Task: estimate the a calculation of effective masses (r2SCAN on HSE06's structure, without spin-orbit coupling) result for Zn2InPN4 in Pc.
Answer: vertical energy spacing from the valence band edge to the next band below 0.74 eV